Relaxed structures from a DFT study of interstitial F at the I2 stacking fault on (0001) in Ti (P63/mmc)

They can include metastable forms and reference structures, such as a clean host or a free molecule. Learned potentials proposed many of the starting structures, and made any amorphous part.

A guest at one site (FTi120), relaxed in r2SCAN:
121
Lattice="8.8077 -5.0851 0 0 10.1703 0 -1.468 -0.8475 23.2781" pbc="T T T"
Ti 5.869 -3.39 2.264
Ti 1.468 -0.847 2.27
Ti 4.403 -0.847 2.27
Ti 7.338 -0.846 2.264
Ti 0.001 1.694 2.27
Ti 2.934 1.694 2.269
Ti 5.876 1.695 2.264
Ti 1.468 4.236 2.27
Ti 4.406 4.24 2.264
Ti 7.341 4.238 2.27
Ti -0.001 6.776 2.264
Ti 2.937 6.777 2.264
Ti 4.398 -2.549 4.581
Ti 7.317 -2.531 4.575
Ti -0.009 -0.006 4.608
Ti 2.945 -0.006 4.608
Ti 5.874 0.007 4.581
Ti 7.345 2.535 4.581
Ti 1.468 2.552 4.608
Ti 4.427 2.555 4.575
Ti -0.008 5.083 4.581
Ti 2.944 5.083 4.581
Ti 5.869 5.092 4.581
Ti 1.467 7.601 4.575
Ti 5.874 -3.39 6.911
Ti 1.467 -0.902 6.852
Ti 4.427 -0.862 6.9
Ti 7.339 -0.852 6.911
Ti -0.047 1.721 6.852
Ti 2.982 1.721 6.852
Ti 5.869 1.695 6.911
Ti 4.403 4.234 6.911
Ti 7.316 4.223 6.9
Ti 1.468 4.264 6.9
Ti 0.002 6.781 6.911
Ti 2.933 6.781 6.911
F 1.467 0.847 8.091
Ti 4.405 -2.537 9.274
Ti 7.313 -2.528 9.29
Ti 5.867 -0.006 9.274
Ti 7.338 2.548 9.274
Ti 4.43 2.557 9.289
Ti 0.006 5.082 9.274
Ti 2.929 5.083 9.274
Ti 5.877 5.08 9.274
Ti 1.467 7.596 9.29
Ti -0.086 -0.05 9.355
Ti 3.021 -0.05 9.355
Ti 1.468 2.641 9.355
Ti 7.344 -4.237 11.626
Ti 2.935 -1.693 11.626
Ti 5.861 -1.688 11.615
Ti 4.402 0.849 11.626
Ti 7.341 0.848 11.622
Ti 0.002 3.387 11.626
Ti 2.937 3.387 11.626
Ti 5.885 3.397 11.615
Ti 1.469 5.919 11.615
Ti 4.405 5.933 11.622
Ti 0.004 8.478 11.626
Ti 1.47 0.848 11.691
Ti 5.866 -3.384 13.966
Ti 1.47 -0.854 13.971
Ti 4.405 -0.847 13.964
Ti 7.333 -0.844 13.966
Ti -0.004 1.699 13.971
Ti 2.943 1.699 13.971
Ti 5.881 1.701 13.966
Ti 1.47 4.237 13.964
Ti 4.414 4.241 13.966
Ti 7.342 4.238 13.964
Ti 0.003 6.771 13.966
Ti 2.936 6.771 13.966
Ti 7.338 -4.238 16.289
Ti 2.939 -1.697 16.289
Ti 5.873 -1.695 16.291
Ti 1.469 0.847 16.3
Ti 4.408 0.847 16.289
Ti 7.341 0.848 16.292
Ti 0 3.393 16.289
Ti 2.938 3.393 16.289
Ti 5.873 3.39 16.291
Ti 1.469 5.933 16.291
Ti 4.405 5.933 16.292
Ti -0.001 8.473 16.289
Ti 5.873 -3.391 18.601
Ti 1.469 -0.85 18.6
Ti 4.403 -0.847 18.6
Ti 7.342 -0.847 18.602
Ti -0.001 1.696 18.6
Ti 2.938 1.696 18.6
Ti 5.873 1.694 18.602
Ti 1.469 4.236 18.6
Ti 4.404 4.238 18.602
Ti 7.342 4.238 18.599
Ti 0 6.781 18.601
Ti 2.938 6.781 18.602
Ti 7.341 -4.238 20.918
Ti 2.935 -1.694 20.919
Ti 5.872 -1.695 20.916
Ti 1.467 0.847 20.917
Ti 4.404 0.847 20.918
Ti 7.341 0.847 20.919
Ti 0.001 3.388 20.919
Ti 2.937 3.39 20.918
Ti 5.874 3.391 20.917
Ti 1.468 5.932 20.916
Ti 4.404 5.933 20.919
Ti 0.001 8.476 20.918
Ti 5.875 -3.391 23.229
Ti 1.467 -0.847 23.235
Ti 4.404 -0.849 23.229
Ti 7.341 -0.849 23.229
Ti 0.001 1.693 23.235
Ti 2.934 1.693 23.23
Ti 5.872 1.697 23.229
Ti 1.467 4.237 23.229
Ti 4.406 4.236 23.229
Ti 7.341 4.238 23.235
Ti 0.001 6.782 23.229
Ti 2.936 6.781 23.229

A guest at one site (FTi120), relaxed in r2SCAN:
121
Lattice="8.8077 -5.0851 0 0 10.1703 0 -1.468 -0.8475 23.2781" pbc="T T T"
Ti 5.873 -3.391 2.27
Ti 1.468 -0.85 2.272
Ti 4.406 -0.849 2.271
Ti 7.341 -0.849 2.277
Ti -0.001 1.694 2.272
Ti 2.936 1.694 2.265
Ti 5.875 1.693 2.272
Ti 1.469 4.238 2.271
Ti 4.405 4.239 2.272
Ti 7.339 4.236 2.276
Ti 0.001 6.78 2.27
Ti 2.936 6.781 2.277
Ti 4.408 -2.545 4.581
Ti 7.336 -2.546 4.582
Ti 0.004 0.001 4.583
Ti 2.936 -0.011 4.573
Ti 5.869 0.001 4.583
Ti 1.46 2.547 4.573
Ti 4.412 2.546 4.572
Ti 7.344 2.54 4.582
Ti 0.001 5.088 4.581
Ti 2.936 5.081 4.583
Ti 5.873 5.088 4.582
Ti 1.464 7.624 4.582
Ti 5.871 -3.391 6.915
Ti 1.46 -0.854 6.917
Ti 4.412 -0.854 6.917
Ti 7.35 -0.855 6.914
Ti -0.009 1.69 6.917
Ti 2.935 1.694 6.855
Ti 5.881 1.69 6.916
Ti 1.468 4.246 6.917
Ti 4.405 4.246 6.916
Ti 7.33 4.231 6.914
Ti 0 6.779 6.915
Ti 2.936 6.791 6.914
Ti 2.935 -0.089 9.184
Ti -0.032 -0.02 9.247
Ti 5.905 -0.02 9.246
Ti 1.391 2.585 9.184
Ti 4.481 2.586 9.183
Ti 2.936 5.122 9.246
Ti 4.394 -2.536 9.252
Ti 7.35 -2.539 9.252
Ti 7.329 2.546 9.252
Ti 0.002 5.071 9.252
Ti 5.87 5.072 9.252
Ti 1.477 7.633 9.252
F 2.937 1.694 10.437
Ti 7.353 -4.242 11.621
Ti 2.937 -1.733 11.628
Ti 5.872 -1.683 11.621
Ti 7.331 0.843 11.621
Ti -0.031 3.408 11.628
Ti 5.906 3.408 11.627
Ti 1.48 5.925 11.621
Ti 4.396 5.926 11.621
Ti 0.003 8.487 11.621
Ti 1.393 0.803 11.69
Ti 4.482 0.804 11.689
Ti 2.939 3.478 11.689
Ti 5.874 -3.39 13.958
Ti 1.469 -0.857 13.957
Ti 4.406 -0.857 13.956
Ti 7.331 -0.842 13.959
Ti -0.007 1.699 13.957
Ti 2.938 1.695 14.018
Ti 5.883 1.699 13.956
Ti 1.462 4.242 13.956
Ti 4.414 4.243 13.956
Ti 7.351 4.243 13.959
Ti 0.002 6.78 13.958
Ti 2.938 6.768 13.959
Ti 7.337 -4.236 16.292
Ti 2.937 -1.692 16.29
Ti 5.873 -1.7 16.292
Ti 1.462 0.843 16.301
Ti 4.414 0.842 16.301
Ti 7.345 0.849 16.291
Ti 0.005 3.388 16.29
Ti 2.937 3.4 16.301
Ti 5.87 3.388 16.29
Ti 1.466 5.934 16.292
Ti 4.409 5.935 16.291
Ti 0.001 8.471 16.292
Ti 5.873 -3.391 18.603
Ti 1.469 -0.851 18.601
Ti 4.404 -0.85 18.602
Ti 7.34 -0.847 18.597
Ti -0.001 1.696 18.601
Ti 2.938 1.695 18.608
Ti 5.875 1.695 18.602
Ti 1.468 4.237 18.602
Ti 4.406 4.238 18.602
Ti 7.342 4.238 18.597
Ti 0.001 6.78 18.603
Ti 2.937 6.779 18.597
Ti 7.34 -4.24 20.92
Ti 2.937 -1.697 20.919
Ti 5.875 -1.695 20.919
Ti 1.47 0.847 20.919
Ti 4.405 0.847 20.922
Ti 7.341 0.845 20.92
Ti 0 3.391 20.919
Ti 2.937 3.39 20.922
Ti 5.874 3.39 20.918
Ti 1.471 5.933 20.919
Ti 4.403 5.933 20.92
Ti -0.001 8.475 20.92
Ti 5.872 -3.389 23.231
Ti 1.469 -0.848 23.23
Ti 4.406 -0.849 23.232
Ti 7.339 -0.849 23.232
Ti 0.001 1.695 23.23
Ti 2.936 1.694 23.232
Ti 5.873 1.696 23.231
Ti 1.468 4.239 23.232
Ti 4.407 4.237 23.231
Ti 7.34 4.236 23.233
Ti 0.002 6.778 23.231
Ti 2.935 6.778 23.232

A guest at one site (FTi120, net moment 0.8 μB), relaxed in r2SCAN:
121
Lattice="8.8077 -5.0851 0 0 10.1703 0 -1.468 -0.8475 23.2781" pbc="T T T"
Ti 5.815 -3.375 2.271
Ti 4.375 -0.9 2.281
Ti 1.415 -0.837 2.295
Ti 7.353 -0.836 2.256
Ti -0.015 1.64 2.295
Ti 2.947 1.699 2.267
Ti 5.807 1.698 2.268
Ti 1.41 4.235 2.281
Ti 4.377 4.176 2.268
Ti 7.366 4.25 2.267
Ti -0.013 6.719 2.271
Ti 2.954 6.782 2.256
Ti 7.296 -2.554 4.54
Ti 5.837 -0.038 4.537
Ti 7.291 2.487 4.515
Ti 2.888 5.07 4.537
Ti 5.801 5.066 4.515
Ti 1.438 7.591 4.54
Ti 4.35 -2.559 4.645
Ti 2.919 -0.002 4.581
Ti 1.46 2.525 4.581
Ti -0.039 5.043 4.645
Ti -0.038 -0.025 4.682
Ti 4.36 2.515 4.655
Ti 7.105 4.1 6.777
Ti 5.918 -3.487 6.886
Ti 1.557 -0.97 6.881
Ti 7.204 -0.88 6.904
Ti 4.365 -0.805 6.949
Ti 5.866 1.602 6.892
Ti -0.059 1.83 6.881
Ti 1.488 4.178 6.949
Ti 4.323 4.275 6.892
Ti 2.842 6.675 6.904
Ti -0.059 6.864 6.886
Ti 2.79 1.608 6.982
Ti -0.175 -0.104 8.776
Ti 4.397 -2.57 9.185
Ti 4.359 2.514 9.237
Ti 7.33 2.554 9.23
Ti -0.025 5.089 9.185
Ti 5.879 5.067 9.23
Ti 7.233 -2.464 9.251
Ti 5.797 -0.004 9.294
Ti 2.897 5.018 9.294
Ti 1.485 7.493 9.251
Ti 2.862 -0.08 9.371
Ti 1.364 2.515 9.371
F 1.076 0.619 10.164
Ti 7.332 -4.159 11.573
Ti 3.041 -1.789 11.629
Ti 7.392 0.913 11.569
Ti 5.908 3.408 11.646
Ti -0.026 3.524 11.629
Ti 4.489 5.941 11.569
Ti 0.066 8.425 11.573
Ti 5.885 -1.678 11.679
Ti 4.443 0.873 11.655
Ti 2.98 3.407 11.655
Ti 1.492 5.932 11.679
Ti 1.702 0.98 12.039
Ti 5.918 -3.411 13.929
Ti 7.472 4.311 13.901
Ti 0.007 6.827 13.929
Ti 1.533 -0.951 13.958
Ti 4.374 -0.753 13.989
Ti 7.426 -0.755 13.965
Ti 5.97 1.669 13.978
Ti -0.055 1.799 13.958
Ti 1.537 4.161 13.989
Ti 4.433 4.331 13.978
Ti 3.061 6.805 13.965
Ti 3.178 1.832 14.096
Ti 5.931 -1.672 16.241
Ti 1.518 0.874 16.188
Ti 5.928 3.42 16.235
Ti 1.519 5.968 16.241
Ti 7.38 -4.226 16.294
Ti 2.984 -1.676 16.322
Ti 7.402 0.867 16.33
Ti 0.043 3.419 16.322
Ti 4.454 5.973 16.33
Ti 0.032 8.5 16.294
Ti 4.487 0.868 16.356
Ti 2.997 3.448 16.356
Ti 5.915 -3.34 18.593
Ti 4.468 -0.861 18.604
Ti 1.497 -0.792 18.577
Ti 7.339 -0.845 18.613
Ti 0.065 1.689 18.577
Ti 2.926 1.686 18.608
Ti 5.912 1.753 18.605
Ti 4.477 4.239 18.605
Ti 7.345 4.238 18.606
Ti 1.491 4.296 18.604
Ti 0.068 6.789 18.593
Ti 2.94 6.774 18.613
Ti 7.358 -4.214 20.908
Ti 2.946 -1.667 20.908
Ti 5.871 -1.699 20.944
Ti 1.466 0.844 20.933
Ti 4.436 0.846 20.908
Ti 7.36 0.873 20.911
Ti 0.032 3.38 20.908
Ti 2.953 3.415 20.908
Ti 5.876 3.39 20.947
Ti 1.466 5.93 20.944
Ti 4.438 5.933 20.911
Ti 0.032 8.475 20.908
Ti 2.95 -3.384 23.205
Ti 5.875 -3.417 23.244
Ti 1.463 -0.869 23.245
Ti -1.452 -0.841 23.217
Ti 4.383 -0.845 23.24
Ti -0.019 1.697 23.245
Ti 2.944 1.697 23.204
Ti 5.868 1.673 23.244
Ti -1.453 4.243 23.205
Ti 1.462 4.215 23.24
Ti 4.385 4.242 23.244
Ti -0.019 6.792 23.244

A guest at one site (FTi120), relaxed in r2SCAN:
121
Lattice="8.8077 -5.0851 0 0 10.1703 0 -1.468 -0.8475 23.2781" pbc="T T T"
Ti 5.872 -3.4 2.269
Ti 1.468 -0.86 2.281
Ti 4.43 -0.863 2.258
Ti 7.348 -0.844 2.27
Ti -0.01 1.7 2.281
Ti 2.947 1.701 2.281
Ti 5.871 1.686 2.269
Ti 4.396 4.241 2.269
Ti 7.314 4.222 2.258
Ti 1.468 4.267 2.258
Ti -0.008 6.784 2.269
Ti 2.944 6.785 2.27
Ti -0.054 -0.032 4.513
Ti 2.989 -0.032 4.513
Ti 1.468 2.603 4.513
Ti 4.408 -2.543 4.583
Ti 7.323 -2.534 4.572
Ti 5.874 -0.005 4.582
Ti 7.335 2.542 4.582
Ti 4.419 2.551 4.572
Ti 0.002 5.088 4.583
Ti 2.933 5.088 4.582
Ti 5.869 5.08 4.582
Ti 1.467 7.608 4.572
F 1.467 0.846 5.765
Ti 5.875 -3.384 6.947
Ti 7.333 -0.856 6.947
Ti 5.868 1.702 6.947
Ti 4.409 4.23 6.947
Ti 0.007 6.778 6.947
Ti 2.926 6.778 6.947
Ti 1.467 -0.914 7.008
Ti 4.417 -0.856 6.953
Ti -0.058 1.727 7.008
Ti 2.992 1.727 7.008
Ti 7.325 4.229 6.953
Ti 1.468 4.252 6.953
Ti 4.399 -2.545 9.278
Ti 7.327 -2.537 9.296
Ti -0.007 -0.005 9.266
Ti 2.941 -0.004 9.265
Ti 5.87 0.003 9.278
Ti 1.467 2.548 9.265
Ti 4.415 2.548 9.296
Ti 7.343 2.541 9.278
Ti -0.004 5.081 9.278
Ti 2.938 5.081 9.278
Ti 5.873 5.088 9.278
Ti 1.467 7.613 9.296
Ti 7.339 -4.24 11.633
Ti 2.941 -1.695 11.633
Ti 5.868 -1.691 11.63
Ti 1.469 0.847 11.618
Ti 4.407 0.845 11.633
Ti 7.342 0.847 11.625
Ti 0.003 3.393 11.633
Ti 2.936 3.393 11.633
Ti 5.879 3.394 11.631
Ti 1.47 5.926 11.63
Ti 4.405 5.933 11.625
Ti -0.002 8.475 11.633
Ti 5.874 -3.389 13.96
Ti 1.47 -0.845 13.959
Ti 4.406 -0.848 13.963
Ti 7.341 -0.848 13.96
Ti 0.004 1.694 13.959
Ti 2.936 1.694 13.959
Ti 5.873 1.696 13.96
Ti 1.47 4.239 13.963
Ti 4.406 4.237 13.96
Ti 7.341 4.238 13.964
Ti 0.003 6.78 13.96
Ti 2.936 6.78 13.96
Ti 7.341 -4.237 16.287
Ti 2.936 -1.695 16.286
Ti 5.873 -1.695 16.287
Ti 1.47 0.848 16.286
Ti 4.405 0.848 16.287
Ti 7.341 0.847 16.284
Ti 0.001 3.39 16.286
Ti 2.938 3.39 16.287
Ti 5.873 3.39 16.286
Ti 1.469 5.933 16.287
Ti 4.405 5.933 16.284
Ti 0.002 8.475 16.287
Ti 5.873 -3.391 18.595
Ti 1.468 -0.848 18.594
Ti 4.404 -0.848 18.594
Ti 7.341 -0.848 18.594
Ti 0.001 1.694 18.594
Ti 2.936 1.694 18.595
Ti 5.873 1.695 18.594
Ti 1.468 4.237 18.594
Ti 4.405 4.237 18.594
Ti 7.341 4.238 18.594
Ti 0 6.78 18.595
Ti 2.937 6.78 18.594
Ti 7.341 -4.238 20.915
Ti 2.935 -1.694 20.912
Ti 5.872 -1.697 20.912
Ti 1.467 0.846 20.915
Ti 4.404 0.847 20.912
Ti 7.341 0.848 20.912
Ti 0.001 3.388 20.912
Ti 2.936 3.389 20.912
Ti 5.874 3.391 20.912
Ti 1.467 5.933 20.912
Ti 4.405 5.933 20.912
Ti 0.001 8.476 20.915
Ti 5.872 -3.39 23.226
Ti 1.468 -0.848 23.223
Ti 4.408 -0.848 23.22
Ti 7.338 -0.845 23.219
Ti 0 1.694 23.223
Ti 2.936 1.695 23.225
Ti 5.871 1.691 23.22
Ti 1.47 4.24 23.22
Ti 4.401 4.237 23.22
Ti 7.341 4.237 23.222
Ti 0 6.779 23.226
Ti 2.938 6.776 23.219

A guest at one site (FTi120), relaxed in r2SCAN:
121
Lattice="8.8077 -5.0851 0 0 10.1703 0 -1.468 -0.8475 23.2781" pbc="T T T"
Ti 2.989 -0.03 0.043
Ti 1.467 2.606 0.043
Ti 8.754 5.056 0.043
Ti 5.873 -3.397 2.292
Ti 1.467 -0.859 2.279
Ti 4.43 -0.861 2.304
Ti 7.348 -0.843 2.292
Ti -0.012 1.703 2.279
Ti 2.947 1.703 2.279
Ti 5.87 1.688 2.292
Ti 4.395 4.242 2.292
Ti 7.313 4.224 2.304
Ti 1.468 4.27 2.304
Ti -0.007 6.787 2.292
Ti 2.942 6.788 2.292
Ti 4.405 -2.545 4.612
Ti 7.339 -2.541 4.605
Ti 0 0.002 4.609
Ti 2.935 0.002 4.609
Ti 5.875 0.002 4.611
Ti 1.467 2.543 4.609
Ti 4.403 2.544 4.605
Ti 7.338 2.54 4.611
Ti -0.003 5.09 4.612
Ti 2.937 5.09 4.611
Ti 5.867 5.087 4.611
Ti 1.467 7.629 4.605
Ti 5.872 -3.389 6.933
Ti 1.467 -0.846 6.93
Ti 4.401 -0.845 6.933
Ti 7.338 -0.848 6.933
Ti 0 1.696 6.93
Ti 2.933 1.695 6.93
Ti 5.869 1.696 6.933
Ti 1.467 4.237 6.933
Ti 4.402 4.238 6.933
Ti 7.339 4.239 6.934
Ti -0.001 6.783 6.933
Ti 2.933 6.782 6.933
Ti 4.403 -2.541 9.266
Ti 7.339 -2.542 9.265
Ti 0 0.002 9.266
Ti 2.934 0.002 9.267
Ti 5.871 0.001 9.266
Ti 1.467 2.543 9.267
Ti 4.403 2.544 9.264
Ti 7.339 2.544 9.266
Ti -0.001 5.086 9.266
Ti 2.935 5.086 9.266
Ti 5.871 5.086 9.266
Ti 1.467 7.629 9.265
Ti 7.341 -4.236 11.608
Ti 2.937 -1.692 11.61
Ti 5.873 -1.693 11.609
Ti 1.468 0.849 11.609
Ti 4.404 0.85 11.608
Ti 7.341 0.85 11.609
Ti 0.001 3.392 11.61
Ti 2.937 3.392 11.608
Ti 5.872 3.392 11.61
Ti 1.468 5.935 11.609
Ti 4.405 5.935 11.609
Ti 0 8.478 11.608
Ti 5.874 -3.389 13.942
Ti 1.468 -0.845 13.945
Ti 4.403 -0.845 13.942
Ti 7.342 -0.846 13.942
Ti 0.001 1.697 13.945
Ti 2.936 1.697 13.941
Ti 5.873 1.698 13.942
Ti 1.468 4.239 13.942
Ti 4.406 4.24 13.942
Ti 7.342 4.241 13.945
Ti 0.001 6.785 13.942
Ti 2.937 6.784 13.942
Ti 7.341 -4.236 16.266
Ti 2.936 -1.693 16.27
Ti 5.87 -1.689 16.263
Ti 1.467 0.849 16.265
Ti 4.408 0.849 16.263
Ti 7.338 0.847 16.264
Ti 0.001 3.392 16.27
Ti 2.938 3.396 16.263
Ti 5.872 3.392 16.27
Ti 1.471 5.931 16.263
Ti 4.401 5.934 16.264
Ti 0.001 8.478 16.266
Ti 5.846 -3.373 18.571
Ti 1.48 -0.852 18.595
Ti 7.333 -0.852 18.582
Ti 4.402 -0.837 18.583
Ti 0.001 1.71 18.595
Ti 2.962 1.712 18.571
Ti 5.88 1.694 18.583
Ti 1.474 4.234 18.583
Ti 4.406 4.248 18.583
Ti 7.328 4.233 18.596
Ti 0 6.752 18.571
Ti 2.927 6.779 18.582
Ti 7.286 -4.205 20.832
Ti 1.521 0.88 20.832
Ti 0 8.415 20.832
Ti 2.95 -1.701 20.894
Ti 5.866 -1.694 20.904
Ti 7.343 0.845 20.903
Ti 4.406 0.855 20.903
Ti 0 3.408 20.894
Ti 2.942 3.391 20.903
Ti 5.858 3.384 20.894
Ti 1.464 5.93 20.904
Ti 4.401 5.939 20.903
F 0 0.002 22.076
Ti 2.942 -3.388 23.249
Ti 4.406 -0.851 23.25
Ti 5.866 1.698 23.25
Ti -1.465 4.244 23.249
Ti 1.465 4.244 23.25
Ti 4.401 4.234 23.25
Ti 5.858 -3.38 23.259
Ti 2.95 1.705 23.258
Ti 0 6.766 23.259

A guest at one site (FTi120), relaxed in r2SCAN:
121
Lattice="8.8077 -5.0851 0 0 10.1703 0 -1.468 -0.8475 23.2781" pbc="T T T"
Ti 7.34 -2.543 0.014
Ti 1.467 7.629 0.014
Ti 5.837 -3.37 2.292
Ti 4.404 -0.89 2.285
Ti 1.433 -0.827 2.293
Ti 7.374 -0.827 2.291
Ti 0 1.655 2.293
Ti 2.978 1.72 2.27
Ti 5.829 1.72 2.271
Ti 4.404 4.189 2.271
Ti 1.43 4.26 2.285
Ti 7.377 4.26 2.283
Ti -0.001 6.741 2.292
Ti 2.971 6.801 2.291
Ti 4.402 -2.541 4.629
Ti 7.339 -2.541 4.59
Ti -0.003 -0.001 4.629
Ti 2.935 0.004 4.582
Ti 5.871 0.003 4.582
Ti 1.471 2.541 4.582
Ti 4.402 2.542 4.626
Ti 7.336 2.543 4.582
Ti -0.001 5.084 4.629
Ti 2.937 5.084 4.582
Ti 5.869 5.083 4.582
Ti 1.468 7.627 4.59
Ti 5.896 -3.406 6.928
Ti 1.494 -0.862 6.928
Ti 7.312 -0.861 6.929
Ti 4.402 -0.818 6.926
Ti 0 1.726 6.928
Ti 2.909 1.68 6.928
Ti 5.896 1.681 6.925
Ti 1.492 4.222 6.926
Ti 7.313 4.223 6.927
Ti 4.403 4.266 6.925
Ti -0.002 6.81 6.928
Ti 2.909 6.764 6.929
Ti 4.404 -2.543 9.246
Ti 0 0.001 9.246
Ti 4.404 2.543 9.246
Ti -0.001 5.086 9.246
Ti 7.338 -2.543 9.274
Ti 2.934 -0.001 9.274
Ti 5.868 0.001 9.273
Ti 1.465 2.543 9.274
Ti 7.339 2.541 9.273
Ti 2.935 5.083 9.273
Ti 5.87 5.086 9.273
Ti 1.466 7.628 9.274
Ti 7.347 -4.232 11.611
Ti 2.941 -1.69 11.614
Ti 5.861 -1.698 11.612
Ti 1.458 0.843 11.615
Ti 4.41 0.852 11.615
Ti 7.344 0.852 11.611
Ti 0.006 3.394 11.614
Ti 2.942 3.394 11.615
Ti 5.863 3.386 11.614
Ti 1.459 5.926 11.612
Ti 4.409 5.935 11.611
Ti 0.007 8.48 11.611
Ti 5.873 -3.389 13.949
Ti 7.341 -0.847 13.936
Ti 2.936 1.696 13.938
Ti 7.34 4.239 13.936
Ti 0 6.782 13.949
Ti 2.937 6.782 13.936
Ti 1.469 -0.844 13.957
Ti 4.404 -0.843 13.956
Ti 0.003 1.696 13.957
Ti 5.871 1.695 13.956
Ti 1.471 4.237 13.956
Ti 4.403 4.238 13.956
Ti 7.34 -4.269 16.274
Ti 2.937 -1.73 16.282
Ti 5.901 -1.677 16.274
Ti 7.34 0.816 16.274
Ti 1.504 0.869 16.297
Ti 4.368 0.869 16.298
Ti 2.937 3.35 16.298
Ti -0.03 3.409 16.282
Ti 5.904 3.409 16.281
Ti 1.498 5.95 16.274
Ti 4.376 5.95 16.274
Ti -0.028 8.493 16.274
Ti 5.872 -3.389 18.546
Ti 0 6.781 18.546
Ti 1.462 -0.866 18.57
Ti 4.411 -0.867 18.57
Ti 7.325 -0.839 18.647
Ti -0.02 1.7 18.57
Ti 2.935 1.695 18.646
Ti 5.893 1.701 18.57
Ti 7.354 4.246 18.647
Ti 1.454 4.254 18.57
Ti 4.419 4.254 18.57
Ti 2.936 6.764 18.647
Ti 7.283 -4.184 20.921
Ti 5.855 -1.77 20.922
Ti 2.936 -1.653 20.921
Ti 1.212 0.7 20.923
Ti 4.661 0.702 20.922
Ti 7.397 0.901 20.92
F 2.936 1.696 20.921
Ti 0.036 3.37 20.921
Ti 5.837 3.371 20.921
Ti 2.938 3.687 20.922
Ti 1.394 5.956 20.922
Ti 4.478 5.957 20.92
Ti 0.017 8.4 20.921
Ti -1.453 -0.838 23.19
Ti 7.326 -0.838 23.189
Ti 2.937 1.697 23.192
Ti 2.937 6.765 23.189
Ti 1.462 -0.868 23.267
Ti 4.409 -0.867 23.267
Ti -0.022 1.701 23.267
Ti 5.893 1.7 23.266
Ti 1.453 4.253 23.267
Ti 4.418 4.255 23.266
